[PBEsol+DMFT] cubic Ta-Tc-Ir-Al compound TaTcIrAl (space group F4̄3m): largest local d moment surviving at long times in the paramagnet = 0.000 μB, max. d-shell μ_inst = 1.558 μB
[PBEsol+DMFT] monoclinic chromium tungsten nitride CrWN₂ (space group Cm), Al_Cr, on 1 of 8 sublattice sites: largest local d moment surviving at long times in the paramagnet = 2.351 μB, max. d-shell μ_inst = 2.787 μB
[PBEsol+DMFT] tetragonal Mn-Co-Zn-In compound Mn₂Co₄ZnIn (space group P4/mmm): largest local d moment surviving at long times in the paramagnet = 3.370 μB, max. d-shell μ_inst = 3.560 μB
[PBEsol+DMFT] tetragonal barium niobium nickel arsenide BaNbNiAs₂ (space group I4̄m2): largest local d moment surviving at long times in the paramagnet = 0.269 μB, max. d-shell μ_inst = 1.761 μB
[PBEsol+DMFT] monoclinic Hf-Mn-Ga compound HfMn₂Ga₅ (space group C2/m): largest local d moment surviving at long times in the paramagnet = 2.728 μB, max. d-shell μ_inst = 3.094 μB
[PBEsol+DMFT] C40 chromium disilicide: largest local d moment surviving at long times in the paramagnet = 0.000 μB, max. d-shell μ_inst = 1.808 μB
[PBEsol+DMFT] L12 Fe₃Ga: largest local d moment surviving at long times in the paramagnet = 1.764 μB, max. d-shell μ_inst = 2.320 μB
[PBEsol+DMFT] Mn-Ga-Al compound Mn₃Ga₂Al₂, (100) slab, around 8 Å in thickness, indices relative to the ordered structure's axes, outermost Al exchanged for Sn: largest local d moment surviving at long times in the paramagnet = 3.081 μB, max. d-shell μ_inst = 3.316 μB